Computed values

HSE06 on r2SCAN geometries gives an H atom (neighbours Ga at 1.75 Å (which has 4 O), In at 1.95 Å (4 O); nearest O at 2.61 and 2.79 Å) at an O vacancy holding one H (charge +1; as H on metal; the missing O was bonded to 1 In, 1 Ga and 1 Zn; nearest metals Ga at 1.9 Å, In at 2.2 Å, Zn at 2.2 Å, Ga at 3.4 Å and Ga at 3.6 Å) in amorphous In-Ga-Zn oxide (In:Ga:Zn = 1:4:1) (remark: such values missed their lab check, which had only other elements; a learned potential made the glass) a NQCC C_Q for ²H of 0.063 MHz and an EFG asymmetry parameter η of 0.21.